{"formula": "β-phase Si3N4(0001) at coverages of 6.0 NH2 nm⁻² and 6.0 NH nm⁻²", "case": "reaction Ta-N-H* + TaCl5 → Ta-N-TaCl4* + HCl (next cycle's ligand exchange; following N-H* + TaCl5 → N-TaCl4* + HCl and then N-TaCl4* + NH3 → N-TaCl3(NH2)* + HCl and then N-TaCl3(NH2)* + NH3 → N-TaCl2(NH2)2* + HCl and then N-TaCl2(NH2)2* + NH3 → N-TaCl(NH2)3* + HCl and then N-TaCl(NH2)3* + NH3 → N-Ta(NH2)4* + HCl; the grafted Ta is bonded to one NH of the surface), lateral cell size 1.50 nm²", "xc": "HSE06-D3(BJ)//r2SCAN+rVV10", "calculated E_gap (thin slab, incl. surface states, before reaction) [eV]": 4.10, "E_HOMO (slab, vs. vacuum, before reaction) [eV]": -4.96, "pre-reaction slab LUMO (vs. vacuum) [eV]": -0.86, "calculated E_gap (thin slab, incl. surface states, after reaction, any gas product removed) [eV]": 2.90, "vacuum-aligned highest occupied eigenvalue of the slab in the final state without any gas-phase product [eV]": -6.44, "E_LUMO − E_vac of the slab after reaction, with any gaseous byproduct removed [eV]": -3.54}